{"compound": "tetragonal HfWS5", "space_group": "I4mm, tetragonal", "system": "external pressure of 1 GPa", "method": "DFT-PBE", "density of states within about 0.2 eV of the Fermi level [states/eV per atom]": 0.472}
{"compound": "ZrW2N3", "space_group": "Immm", "method": "WC", "density of states within about 0.2 eV of the Fermi level [states/eV per atom]": 0.453}